Calculated properties

When a defect pair of a F dopant on an O site and a vacant O site in HfO$_{2}$ (hafnium(IV) oxide) [Pca2$_{1}$, No. 29] (minimum-energy configuration at every charge state) is calculated with DD-r²SCAN (remark: not checked against measurements), the (+/0) donor level above the valence band is 5.52 eV, the ∂(ε(+1/0) − E$_{VBM}$)/∂P is 5 meV/GPa and the pressure coefficient of E$_{C}$ − ε(+1/0) is 6 meV/GPa.